Simulation summary

According to DFT (PBEsol), MnIrSi [Pnma] (cell parameters taken from MnCoSi) has an average nearest-neighbor distance of 2.262 Å and an average nearest-neighbor distance at the 4-coordinate Ir site of 2.281 Å.

According to DFT (PBEsol), TiSi [Cmmm] (+1.6% [001] uniaxial strain, lateral dimensions fixed) has an average nearest-neighbor distance of 2.639 Å, a shortest Si–X distance (X in the first shell) of 2.639 Å and a largest Si–ligand distance in the first coordination shell of 2.820 Å.